According to PET-OMat-S (machine-learned potential), scandium rhodium cobalt phosphide (ScRh3Co3P4) (Pm, monoclinic) (-2.4% uniaxial strain along [010]) has a mean atomic volume of 12.7 A^3/atom.

At the Stillinger-Weber (force field) level, ZnHgSeTe (R3m, rhombohedral) (-3% biaxial strain in the (10-10) plane) shows a mean atomic volume of 27.0 A^3/atom.